{"formula": "CuC2N3", "sg": "Cmcm", "case": "(001) in-plane biaxial strain of +1%", "xc": "rVV10", "strain energy [meV/atom]": 0.239, "mean in-plane stress (negative in compression) [GPa]": 0.278}
{"formula": "B1 MgSe", "case": "(110) in-plane biaxial strain of +1.5%", "xc": "DFT-LDA", "strain energy [meV/atom]": 3.658, "mean in-plane stress (negative in compression) [GPa]": 2.119}
{"formula": "InGa2Al3As6", "sg": "P3m1", "case": "+4.5% biaxial strain in the (0001) plane", "xc": "GFN1-xTB (tight binding)", "strain energy [meV/atom]": 31.59, "mean in-plane stress (negative in compression) [GPa]": 4.599}
{"formula": "zinc-blende GaSb", "sg": "F-43m", "case": "+6.75% shear strain between [110] and [001]", "xc": "BLYP", "strain energy [meV/atom]": 14.06, "stress in shear [GPa]": 1.993}
{"formula": "AcScTeO6", "sg": "P312", "case": "-1% uniaxial strain along [0001]", "xc": "revTPSS", "strain energy [meV/atom]": 0.633, "σ_uniaxial (tensile > 0) [GPa]": -1.048}
{"formula": "Sc2InGaN4", "sg": "Cmmm", "case": "+3.6% (100) biaxial strain, out-of-plane dimension fixed", "xc": "PET-MAD-S 1.6+D3(BJ) (machine-learned potential)", "strain energy [meV/atom]": 42.63, "mean in-plane stress (negative in compression) [GPa]": 15.72}
{"formula": "Sr2AlAsO6", "sg": "Fm-3m", "case": "uniaxial strain ε = +1% along [111]", "xc": "r2SCAN meta-GGA", "strain energy [meV/atom]": 1.303, "σ_uniaxial (tensile > 0) [GPa]": 3.868}
{"formula": "hcp Mg", "case": "uniaxial strain ε = -3.6% along [11-20]", "xc": "EAM (force field)", "strain energy [meV/atom]": 5.015, "σ_uniaxial (tensile > 0) [GPa]": -1.839}
{"formula": "NaCl-type GaN", "case": "uniaxial strain ε = -2% along [001]", "xc": "DFT (PBEsol)", "strain energy [meV/atom]": 3.359, "σ_uniaxial (tensile > 0) [GPa]": -5.502}
{"formula": "Cd3Zn3S2Te4", "sg": "P3m1", "case": "applied [1-100]–[0001] shear of +2.25%", "xc": "PET-OMAD-S (machine-learned potential)", "strain energy [meV/atom]": 0.653, "stress in shear [GPa]": 0.298}
{"formula": "K2SrSnTe4", "sg": "I-42m", "case": "uniaxial strain ε = +1.5% along [100]", "xc": "DFT-LDA", "strain energy [meV/atom]": 0.729, "σ_uniaxial (tensile > 0) [GPa]": 0.473}
{"formula": "PtIn2", "sg": "Fm-3m", "case": "+1.5% uniaxial strain along [110]", "xc": "MACE-MPA-0 (machine-learned potential)", "strain energy [meV/atom]": 1.258, "σ_uniaxial (tensile > 0) [GPa]": 1.204}
{"formula": "Al5P3BiSb", "sg": "R3m", "case": "applied [1-100]–[0001] shear of +3.6%", "xc": "HISS", "strain energy [meV/atom]": 3.449, "stress in shear [GPa]": 1.270}
{"formula": "Bi3S3O2", "sg": "I4/mmm", "case": "uniaxial strain ε = +3% along [100]", "xc": "r2SCAN+D3(BJ)", "strain energy [meV/atom]": 5.708, "σ_uniaxial (tensile > 0) [GPa]": 2.978}
{"formula": "ZnGa4P4S", "sg": "R3m", "case": "+1.5% (11-20) biaxial strain, out-of-plane dimension fixed", "xc": "r2SCAN meta-GGA", "strain energy [meV/atom]": 5.777, "mean in-plane stress (negative in compression) [GPa]": 2.962}
{"formula": "Ba2MgF6", "sg": "I4/mmm", "case": "(001) in-plane biaxial strain of +0.75%", "xc": "PET-MAD-S 1.6+D3(BJ) (machine-learned potential)", "strain energy [meV/atom]": 0.695, "mean in-plane stress (negative in compression) [GPa]": 0.992}